rev-vdW-DF2 run on tetragonal gold(I) chloride (AuCl) (I4₁/amd, no. 141) finished: energy of formation = -0.27 eV per atom [experiment: formation enthalpy = -35 kJ/mol (298 K)]
DFT-r2SCAN run on tetragonal Ag2 Ca1 Ge2 (I4/mmm, no. 139) finished: bulk modulus = 74 GPa
DFT-r2SCAN run on tetragonal Pb4 Pd15 Sc1 (P4/mmm, no. 123) finished: volume = 16.7 Å³ per atom
DFT-r2SCAN run on monoclinic bismuth nickelate (BiNiO₃) (P2₁/c, no. 14) finished: density = 9.32 g/cm³, energy above competing phases = 36 meV/atom, cohesive energy = 4.23 eV/atom, states at Fermi level = 0.03 per eV per atom